Computed values

Formula, Case, Method, Ionisation energy [eV]
TiPtSe4, sheet, r²SCAN, 5.62